DFT results

formula & case & theory & remark & 0 K thermochemical limit for the reaction [eV] \\
\hline
electron-impact ion-pair formation from gas-phase TeF5 giving TeF4⁺ and F⁻ & - & B2GP-PLYP-D3(BJ)//ωB97X-D3(BJ) & not checked against measurements & 10.52 \\
the gas-phase dissociative ionization e⁻ + InOCl → InCl + O⁺ + 2 e⁻ & - & ωB97M-V//ωB97X-D3(BJ) & not checked against measurements & 15.86 \\
gas-phase ion-pair formation e⁻ + GeF4(OMe2) → GeF3(OMe2)⁺ + F⁻ + e⁻ & - & PBE0-D3(BJ)//ωB97X-D3(BJ) & not checked against measurements & 8.88 \\
appearance of I⁺ from gaseous SiClBrI under electron impact (co-products: SiClBr + 2 e⁻) & - & PBE0-D3(BJ)//ωB97X-D3(BJ) & not checked against measurements & 12.00 \\
the gas-phase dissociative electron attachment e⁻ + SiCl3(NiPr2) → SiCl2(NiPr2)⁻ + Cl & - & PBE0-D3(BJ)//ωB97X-D3(BJ) & not checked against measurements & 2.47 \\
gas-phase ion-pair formation e⁻ + SnMe3(NCO) → SnMe3⁺ + NCO⁻ + e⁻ & - & PBE0-D3(BJ)//ωB97X-D3(BJ) & not checked against measurements & 7.02 \\
gas-phase ion-pair formation e⁻ + RhMe2 → RhMe⁺ + CH3⁻ + e⁻ & - & CCSD(T)//ωB97X-D3(BJ) & not checked against measurements; spin-contaminated & 10.22 \\
Ba⁺ production in the gas phase through e⁻ + BaI → Ba⁺ + I + 2e⁻ & - & PBE0-D3(BJ)//ωB97X-D3(BJ) & not checked against measurements; the neutral has a lower form & 8.53 \\
gas-phase dissociative ionization e⁻ + Ru(allyl)(CO)3 → Ru(allyl)(CO)2 + CO⁺ + 2 e⁻ & - & B2GP-PLYP-D3(BJ)//ωB97X-D3(BJ) & not checked against measurements & 15.34 \\
the gas-phase ion-pair formation e⁻ + GaMe(NiPr2) → Ga(NiPr2)⁺ + CH3⁻ + e⁻ & - & r2SCAN-D4//ωB97X-D3(BJ) & not checked against measurements & 8.15 \\
gas-phase ion-pair formation e⁻ + Htriaz → (CH3)2CHNN⁻ (as loosely held pieces) + NHiPr⁺ (rearranged) + e⁻ & parent molecule: 1,3-diisopropyltriazene & ωB97M-V//ωB97X-D3(BJ) & not checked against measurements & 6.10 \\
gas-phase dissociative ionization e⁻ + Hdmamp → CH2NMe2⁺ + (CH3)2COH + 2 e⁻ & parent molecule: 1-dimethylamino-2-methyl-2-propanol & r2SCAN-D4//ωB97X-D3(BJ) & - & 8.50 \\
gas-phase dissociative electron attachment e⁻ + TiMeF → TiF + CH3⁻ & - & CCSD(T)//ωB97X-D3(BJ) & not checked against measurements & 2.80 \\
the gas-phase ion-pair formation e⁻ + NiI → Ni⁺ + I⁻ + e⁻ & - & r2SCAN-D4//ωB97X-D3(BJ) & not checked against measurements & 8.09 \\
the gas-phase dissociative ionization e⁻ + HMe-amd → Me-amd⁺ (rearranged) + H + 2 e⁻ & parent molecule: N,N'-dimethylacetamidine & r2SCAN-D4//ωB97X-D3(BJ) & - & 12.06 \\
dissociative attachment process e + FeOF2 → O + FeF2⁻ in the gas phase & - & ωB97M-V//ωB97X-D3(BJ) & not checked against measurements; unsure, as CCSD(T) disagrees; the double hybrid and the other functionals disagree & 0.36 \\
appearance of Cl⁺ from gaseous GeHF2Cl under electron impact (co-products: GeHF2 + 2 e⁻) & - & ωB97M-V//ωB97X-D3(BJ) & not checked against measurements & 17.07 \\
the gas-phase dissociative electron attachment e⁻ + C5F10O → (CF3)2CFC(O)CF2⁻ + F & parent molecule: perfluoro(3-methyl-2-butanone) & B2GP-PLYP-D3(BJ)//ωB97X-D3(BJ) & not checked against measurements & 2.09 \\
dissociative attachment process e + AsS2 → S + AsS⁻ in the gas phase & - & ωB97M-V//ωB97X-D3(BJ) & not checked against measurements & 0.90 \\
the gas-phase dissociative ionization e⁻ + YEtCl2 → YEtCl + Cl⁺ + 2 e⁻ & - & ωB97M-V//ωB97X-D3(BJ) & not checked against measurements & 18.58 \\
gas-phase dissociative ionization e⁻ + CF3C≡CH → CF3CC + H⁺ + 2 e⁻ & parent molecule: 3,3,3-trifluoropropyne & ωB97M-V//ωB97X-D3(BJ) & - & 19.34 \\
dissociative electron attachment to gas-phase VCl3(SH) yielding Cl⁻ and VCl2(SH) & - & ωB97M-V//ωB97X-D3(BJ) & not checked against measurements; unsure, as CCSD(T) disagrees & -0.60 \\
the gas-phase dissociative ionization e⁻ + AlCl(NiPr2) → Al(NiPr2) + Cl⁺ + 2 e⁻ & - & B2GP-PLYP-D3(BJ)//ωB97X-D3(BJ) & not checked against measurements & 16.21 \\
dissociative (e,2e) ionization of gas-phase RuF(NH2) to NH2⁺ and neutral RuF & - & CCSD(T)//ωB97X-D3(BJ) & not checked against measurements & 14.63 \\